crystal  space group  case  functional  remark  result
bare Au(111)  -  ordered monolayer of the alcohol C4H10O (R-OH → RO* + ½ H2, R = butyl), 4.58 molecules per nm², 1 per cell  rev-vdW-DF2  not checked against measurements; without the herringbone reconstruction  grafting energy per molecule from the vapour onto the ungrafted surface (favourable when negative) 0.56 eV; area-normalised energy of reaction between the uncoated substrate and the vapour (negative when exothermic) 2.6 eV/nm²; φ (uncoated substrate) 5.44 eV
4H-silicon carbide  No. 186  Si_C-Si_C, 4H polytype, charge 0, Cs symmetry, local vibrational mode: the 3rd highest of 5, in a phonon gap  r²SCAN  its lab check passed, but had no case like this  Δω_harm (²⁸Si→³⁰Si at defect Si) -10.7 1/cm
pristine Ir(111)  -  band of the skeletal bend at N bonded to two C and two Ir (mixed with the skeletal bend at Ir bonded to 9 Ir and N; antisymmetric Ir-N stretch of N bonded to two C and two Ir; the 2nd highest in wavenumber of 3 such; one mode per cell) at the reacting site after the step Hf(NMe2)4 → Hf(NMe2)3* + NMe2*, lateral cell size 1.0 nm²  GGA-PBEsol  such values missed their lab check in r2SCAN+rVV10; the product may have lower forms  harmonic frequency 417 1/cm
InP  F-43m  recoiling P atom, bonded to 4 In, 144-atom cell at 0 K, kicked about 3° off [-1-1-1], 3° from pointing at a bonded neighbour, on a line that passes 0.1 Å from the In atom 2.5 Å ahead  r2SCAN molecular dynamics  not checked against measurements  stored energy of the relaxed damage for a recoil energy of 17.2 eV 5.48 eV
bare (100)-oriented HfN surface  -  recoil ejection of Hf from the surface, outward normal impulse on the hafnium atom, bound to the surface via 5 nitrogen neighbors and recessed 0.14 Å from the highest atom, 0.82 nm² simulation cell at 0 K  r²SCAN  -  mean Hf-N bond length between it and the substrate before the kick 2.24 Å; q(Hf) of the kicked atom (Bader partitioning, before recoil) 1.97 e; average Bader charge on the bonded N neighbours prior to recoil -1.92 e
β-gallium oxide  -  Be_Ga-Zr_Ga, charge +1, spin 1/2, on the Ga site with 4 O at a mean 1.84 Å and the Ga site with 6 O at a mean 2.00 Å, about C1 symmetry, nucleus: Zr with 6 O at 2.02 to 2.16 Å, part of the defect, 4.69 Å from the atom with the most spin  DD-PBE0 on HSE06 geometries  -  quadrupole interaction constant eQV_zz/h for zirconium-91 -29.3 MHz; atomic spin population (Voronoi partitioning) 0.000 electrons
amorphous SiO2 with 4.1 OH per nm²  -  etch step (*O)SiF3 + Cl2(g) → *OCl + SiClF3(g) (Cl2 breaking the last Si-O back bond; once the site has reacted with 1 HF), at the Si that starts bonded to F at 1.56, F at 1.57, F at 1.58 and O at 1.59 Å, whose 1.59 Å bond breaks, 1.45 nm² cell  RPBE//r2SCAN+rVV10  not checked against measurements; one patch of a glass that a learned potential made; one site of one small amorphous model; the surface is metastable, as it has a lower form  adsorption energy ΔE_ads of the unreacted species (more negative = more strongly bound) 0.04 eV; E(separated products) − E(separated reactants) 1.19 eV; ΔE_rxn from isolated reactants to adsorbed products (before desorption) 1.45 eV; desorption energy E_des of the volatile product -0.26 eV
HF2⁻ attack on cluster-modeled low-k organosilicate (Si(CH3)(OH)2-OSiH3) in water with Si-O bond rupture  -  6 additional explicit water molecules, 1 M etchant, associative mechanism  ωB97M-V/SMD//B3LYP-D4  this method missed its lab check  reactant-complex free energy at 25 °C, referenced to the free reactants 23.7 kJ mol⁻¹; G(TS1) − G(separated reactants) for Si–F formation at 25 °C 65.4 kJ mol⁻¹; ΔG_IM relative to the sum of the isolated reactants (adduct intermediate, T = 25 °C) 51.9 kJ mol⁻¹; Gibbs free energy ΔG at 25 °C of the second transition state, in which the Si–O bond breaks and H is transferred, referenced to infinitely separated reactants 59.8 kJ mol⁻¹; Gibbs free energy change from the separated reactants to the product complex at 25 °C 12.3 kJ mol⁻¹
gas-phase dissociative electron attachment e⁻ + AsMe2(tBu) → AsMe2 + tBu⁻  -  -  CCSD(T)//ωB97X-D3(BJ)  not checked against measurements  0 K thermochemical threshold energy 2.54 eV
a rearranged form of hydroxylated tetragonal SrTiO3(001), SrO-ended, with OH that bridge two Sr and lattice OH, after replacing 6.6 OH per nm² by Cl  -  1.21 nm² cell  HSE06//r2SCAN+rVV10  a rebuilt layer, which a real surface needn't reach  E_vac(modified) − E_vac(unmodified), each relative to the potential deep in the slab 2.57 eV
monoclinic HfO2  P21/c  La on Hf's site next to Y on Hf's site, charge -1, spin 1/2, about C1 symmetry, nucleus: O with 1 O at 2.13 Å, 3 Hf at 2.20 to 2.21 Å and 1 Y at 2.46 Å, 2.13 Å from the atom with the most spin  HSE  this charge is never the stable one  N_p↑ − N_p↓ in the atom's PAW sphere 0.331 electrons
the reaction Rh(C2H4)2(Cp)* → Rh(cyclo[CCHCHCHCH])(C2H4)2* + H* on Rh(211) precovered with 1.7 (Cp) per nm²  -  1.78 nm² cell  rev-vdW-DF2  this method missed its lab check on clean surfaces' barriers; the layer rearranges into a higher form than its reference, and a lower one may exist; the search may have missed a lower arrangement of the layer; the clean surface was searched harder than the layer; the clean surface's value is doubtful  transition-state energy relative to that on the clean surface, both referenced to the gas phase 0.64 eV
non-crystalline InGaZnO4  -  In atom (bonded to 6 O; 3.56 Å from the defect) at an O vacancy with one H 2.3 Å away (charge +1; as H on metal; the missing O was bonded to 1 In, 1 Ga and 2 Zn; the metals nearest to the vacant site are Ga at 2.0 Å, Zn at 2.2 Å, Zn at 2.4 Å, In at 3.0 Å and Ga at 3.1 Å)  r²SCAN  such values missed their lab check, which had only other elements; a learned potential made the glass  nuclear quadrupole interaction constant C_Q(¹¹⁵In) -104 MHz; EFG tensor asymmetry 0.58
monoclinic zirconia  No. 14  In_Zr center, charge +1, spin 1, about C1 symmetry, nucleus: O with 1 In at 2.08 Å and 2 Zr at 2.08 to 2.12 Å, 2.78 Å from the atom with the most spin  r2SCAN on HSE06 geometries  a lower, rearranged state exists; in a test radical the isotropic part was over 25% off the all-electron value  a_iso(¹⁷O) -7.90 MHz; A_dip(¹⁷O) (A∥ = A_iso + 2A_dip) 3.97 MHz
the aqueous cleavage of the Si-O bond of SiF3-OSiF3 (a cluster model of SiO2) by water (helped by H3PO4)  -  3 further explicit waters, etchant at 1 mol/L, associative path  PBE0-D3(BJ)/SMD//B3LYP-D4  this method missed its lab check; in ωB97M-V/SMD it lies below a neighboring minimum, so is no barrier from that side  Gibbs free energy of TS2 (2 H transfers) relative to the separated reactants at 25 °C -4.1 kJ mol⁻¹
β-Si3N4(0001) with 6.0 NH2/nm² and 6.0 NH/nm²  -  band of the symmetric N-H stretch of weakly hydrogen-bonded NH2 bonded to Si (4 modes per cell) at the reacting site before the step Ru(chd)(CO)3 → Ru(chd)(CO)2* + CO (chd = 1,3-cyclohexadiene), lateral cell size 1.5 nm²  rev-vdW-DF2  such values missed their lab check in r2SCAN+rVV10  intensity-weighted band center in the harmonic approximation 3391 1/cm
amorphous 4:1:1 indium-gallium-zinc oxide  -  In atom (bonded to 5 O at 2.10 to 2.18 Å), quenched structure 5, no defects  HSE06 on r2SCAN geometries  such values missed their lab check, which had only other elements; a learned potential made the glass  nuclear quadrupole interaction constant C_Q(¹¹⁵In) -173 MHz
zinc oxide (ZnO)  No. 186  hexagonal wurtzite, tensile loading parallel to [2-1-13], cell otherwise free to deform  r²SCAN  -  σ_true at 1% tensile strain 1.18 GPa; σ_true at 2.5% tensile strain 2.95 GPa; σ_true at 5% tensile strain 5.97 GPa; σ_true at 7.5% tensile strain 9.03 GPa; σ_true at 10% tensile strain 12.1 GPa; σ_true at 12.5% tensile strain 15.0 GPa
a single Sn adatom on bare AlN(10-10)  -  -  r2SCAN+rVV10  -  d_min(adatom–N) at the saddle point of the lowest-energy hopping path 2.15 Å; adatom height at the transition state of the easiest hop, relative to the clean surface's outermost atom 1.90 Å; QTAIM (Bader) charge at the saddle point of the lowest-barrier hop 0.23 e; magnitude of the adatom's Hirshfeld spin moment at the transition state of the lowest-barrier hop 0.00 Bohr magnetons
surface reaction Ru(CH3C(CH2)CH3)Cl3(ads) → RuCl3(ads) + CH3C(CH2)CH3(ads) on RuAl(110) with mixed Al/Ru termination  -  -  rev-vdW-DF2  the barrier may be far too high, as the path may not begin at the reactant's lowest pose  d(Ru–C) at the transition state for the bond being cleaved 3.02 Å; imaginary frequency of the transition state (magnitude, rigid slab) 105 1/cm; net Bader charge of the adsorbate at the transition state -1.55 e; ZPE difference between transition state and initial state -0.07 eV
reaction Mo((CH3)3CN)2(N(CH3)2)2* → Mo((CH3)3CN)2(CH3NCH2)(N(CH3)2)* + H* on Si-terminated tetragonal MoSi2(112) precovered with 1.8 (CH3)3CN per nm²  -  simulation cell of 1.65 nm² in the surface plane  optB88-vdW//rev-vdW-DF2  the same calculation in rev-vdW-DF2 missed its lab check on clean surfaces' barriers; the surface itself rearranges; the barrier may be far too high, as the path may not begin at the reactant's lowest pose; only an estimate, as no saddle converged  intrinsic activation energy of the surface step, from the adsorbed reactant 0.89 eV
solid Rh(C12H21Si)(C5H11Si)2 (C12H21Si has SMILES Cc1c(C)c([Si](C)(C)C)[c-](C)c1C, C5H11Si has SMILES [CH-]=C[Si](C)(C)C)  -  molecular crystal, P212121, Z = 4 (primitive cell)  rev-vdW-DF2  -  mass per unit volume 1.287 g/cm³; smallest of the lattice parameters a, b and c 9.871 Å; second-largest lattice constant 12.704 Å; largest lattice constant 20.362 Å
splitting of surface-bound SiI3CH3 into surface-bound SiI2CH3 and one iodine adatom on the silicon/titanium-terminated (131) face of C54 TiSi2 (a-axis shortest, c-axis longest)  -  -  rev-vdW-DF2  this method missed its lab check; it probably has a faster way to split; further bonds break past the saddle  transition-state energy relative to the gas-phase reactant -2.74 eV
the gas-phase ion-pair formation e⁻ + Ga(SiMe3)Cl2 → GaCl2⁻ + SiMe3⁺ + e⁻  -  -  CCSD(T)//ωB97X-D3(BJ)  not checked against measurements  0 K thermochemical threshold energy 6.35 eV
gas-phase dissociation Hf(CF3)(NMe2)3 → Hf(NMe2)3 + CF3  -  -  PBE0-D3(BJ)//ωB97X-D3(BJ)  not checked against measurements  D_0 3.56 eV
MoN  Pnma  He migration by the interstitial mechanism, in the fastest direction, along [010]  r2SCAN + harmonic transition-state theory  not checked against measurements; most of the impurity would be trapped at vacancies, so a measured diffusivity would be lower  log10 of the diffusion coefficient in m²/s at 100 °C -19.8; log10 of the diffusion coefficient in m²/s at 400 °C -13.8; log10 of the diffusion coefficient in m²/s at 800 °C -11.1; apparent activation energy of the diffusion coefficient at 400 °C 0.99 eV; log10 D_0 (D_0 in m²/s, T = 400 °C) -6.4
cobalt (Co)  No. 225  adsorbed atomic C on the (111) surface, ideal (332) stepped surface with 11.3 Å wide terraces and close-packed B steps bearing a triangular microfacet, C at the step every 7.3 Å, bound to 1 Co at the bottom of the step, 2 terrace Co and 2 Co of the step edge  GGA-PBEsol  converged only to about 0.04 eV  WF shift vs. the pristine surface 0.10 eV
Pt atom dissolved interstitially in amorphous TiB2  -  geometry-optimized from the largest cavities, site average  PBEsol on r2SCAN geometries  the same calculation in r2SCAN missed its lab check; a learned potential made the glass; the glass settled further at some sites; an estimate, as the glass settled further at some sites; single hops understate the barrier to diffusion  E_sol(TS) of the lowest-barrier hop, ref. bulk Pt 1.46 eV
unfunctionalized MgO(100)  -  ordered monolayer of the alcohol C12H26O (R-OH → RO* + H*, R = dodecyl, H* on a surface anion), 3.79 molecules/nm², 1 per cell  r2SCAN+rVV10 on rev-vdW-DF2 geometries  not checked against measurements; protons moved, so the layer isn't quite the equation's product  grafting energy per molecule from the vapour onto the ungrafted surface (favourable when negative) -1.69 eV
gallium nitride (GaN)  -  Ni_Ga center, orientation-averaged, defect charge -1, spin moment 2 μ_B, concentration 1·10²⁰ cm⁻³, neglecting scattering by free electrons and holes  PBEsol (partly with r2SCAN force constants) + T-matrix and Boltzmann transport  the same calculation in r2SCAN missed its lab check on dopants that give free carriers; the defect's scattering is probably a little low; leaves out scattering by the defect's spin or reorientation; from a small supercell, whose images affect the defect strongly; sensitive to a small gap between the defect's levels  suppression of the phonon thermal conductivity at 300 K 52 %; excess thermal resistivity at 300 K 4.8 m K/kW
O dangling bond (backed by one Hf) with added H near the interface of amorphous HfO2 on monolayer WS2  -  at a depth of 2.0 Å in amorphous HfO2 from interface 1  HSE06+D3(BJ)  one site in one model; a lower structure may be missing; not checked against measurements  binding energy (positive if bound) relative to interstitial H 5.6 Å into the amorphous HfO2 (Fermi level at the VBM of monolayer WS2) 0.38 eV; binding energy (positive if bound) relative to interstitial H 5.6 Å into the amorphous HfO2 (Fermi level at mid-gap of monolayer WS2) 1.26 eV; binding energy (positive if bound) relative to interstitial H 5.6 Å into the amorphous HfO2 (Fermi level at the CBM of monolayer WS2) 1.26 eV
elementary step NbBr5* → NbBr4* + Br* on the Si termination of NbSi2(10-12) at 5.2 nm⁻² I precoverage  -  simulation cell of 1.53 nm² in the surface plane  harmonic transition-state theory on RPBE//rev-vdW-DF2  an adsorbed state may be short-lived; the saddle has no imaginary mode on a rigid slab; the surface itself rearranges; the layer rearranges into a higher form than its reference, and a lower one may exist; may be too fast, as any rise to the separated fragments isn't counted; the reactant is unbound in this method, so this means little  200 °C forward rate constant, log10(k/s⁻¹) -21.0; 300 °C forward rate constant, log10(k/s⁻¹) -15.5; 400 °C forward rate constant, log10(k/s⁻¹) -11.7